DFT results

Formula	Space group	System	Functional	Remark	Result	experiment
Ru (0001), bare	-	reaction AlCl3 → AlCl2* + Cl* at a full inhibitor layer of (dimethylamino)trimethylsilane (bound by SiMe3(NMe2) → SiC5H14N* + ½ H2; 1.9 per nm²), less one molecule per cell,, 1.57 nm² supercell	rev-vdW-DF2//r2SCAN+rVV10	not checked against measurements; an unconfirmed saddle	transition-state energy (relative to the separated reactants) -2.54 eV; activation barrier (from the adsorbed state) 0.06 eV; shift of the transition-state energy by the inhibitor (inhibited less uninhibited surface, each at its best site) -0.28 eV	-
MoSi2 (moly disilicide)	-	step along [001] on the (110) surface, C11b structure, unreconstructed, one layer high, from the vicinal (320) surface with terraces 11.3 Å wide	PBEsol	the same calculation in r2SCAN+rVV10 missed its lab check	step formation energy per period 1257 meV; step formation energy per length 160.7 meV/Å	-
As-site-doped GaAs (F-43m) with 6.9×10²⁰ S atoms per cm³ (3.12% of that sublattice)	-	periodic dopants in the neutral charge state, lattice vectors of the r2SCAN-relaxed undoped host, spin-orbit effects omitted	LAK on r2SCAN geometries	not checked against measurements	shift of the valence band edge on doping (aligned at the host's cores) -0.078 eV; spectral weight kept by the valence band edge 98 %; share of the valence band edge on S 1.2 %; shift of the conduction band edge on doping (aligned at the host's cores) -0.200 eV; spectral weight kept by the conduction band edge 73 %; share of the conduction band edge on S 4.3 %	-
TaC (tantalum(IV) carbide)	Fm-3m, cubic	-	r2SCAN+rVV10 on rescaled r2SCAN geometries	-	formation energy -0.72 eV per atom	formation enthalpy = -0.759 eV/atom (298 K)
B19 MoIr	Pmma	r2SCAN structure, axes b < a < c	r2SCAN + Boltzmann transport with a constant mean free path	this method missed its lab check	ordinary weak-field Hall coefficient at 295 K (negative if electron-like) (field along a) 1.87 ×10⁻¹⁰ m³/C; ordinary weak-field Hall coefficient at 295 K (negative if electron-like) (field along b) 1.62 ×10⁻¹⁰ m³/C; ordinary weak-field Hall coefficient at 295 K (negative if electron-like) (field along c) 0.684 ×10⁻¹⁰ m³/C; ordinary weak-field Hall coefficient at 295 K (negative if electron-like) (averaged over directions) 1.39 ×10⁻¹⁰ m³/C	-
transition state of the gas-phase reaction Hf(CH3O)3Cp + SiH3NHSiH3 → Hf(N(SiH3)2)(CH3O)3 + CpH	-	singlet path; second reactant: a molecular model of an imide bridge; surface modeled: silicon nitride	ωB97X-D3(BJ)	-	Hf-C distance (breaking bond) 2.65 Å; Hf-C Mayer bond order (breaking bond) 0.51; H-N distance (breaking bond) 1.41 Å; H-N Mayer bond order (breaking bond) 0.27; Hf-N distance (forming bond) 2.21 Å; Hf-N Mayer bond order (forming bond) 0.58	-
clean Si(001)-(2×1) surface	-	band of the symmetric Si-Cl stretch of Cl bonded to Si (one mode per cell) at the reacting site after the step SiH2Cl2(g) → SiHCl2* + H* (at the two atoms of one dimer (bare Ge and bare Ge)), cell area 2.4 nm²	r2SCAN+rVV10	the product may have lower forms	harmonic wavenumber 521 cm-1; harmonic wavenumber with D in place of H 505 cm-1	-
amorphous In-Ga-Zn-O (In:Ga:Zn = 1:1:2)	-	Zn atom (neighbours O at 1.89, 1.91 and 1.98 Å; H at 1.67 Å; nearest metal Zn at 3.06 Å; 1.67 Å from the defect) at interstitial H (charge -1; as H on metal; nearest metals Zn at 1.7 Å, In at 1.9 Å, Zn at 2.7 Å, Ga at 2.9 Å and Zn at 3.4 Å)	LAK on r2SCAN geometries	such values missed their lab check; a learned potential made the glass; usually not the lowest form at this charge; includes a lasting rearrangement of the glass	quadrupole coupling C_Q of ⁶⁷Zn 34.5 MHz; field-gradient asymmetry η 0.73	-